Simulation summary

ωB97X-D3(BJ) predicts that gaseous CrO2(OiPr)2⁻ (doublet, anion of: diisopropoxodioxochromium) has a min. Cr-O distance (centre to ligand) of 1.588 Å, a longest Cr–O distance from the central atom to a ligand of 1.831 Å, a narrowest O–Cr–O angle of 97 deg and a widest angle at chromium between two Cr–O bonds of 118 deg.